Simulation summary

At the r2SCAN+rVV10 level, the polar orthorhombic hafnia-type ZrO2(110)–Ni(001) interface shows a metal–substrate distance of 1.98 Å.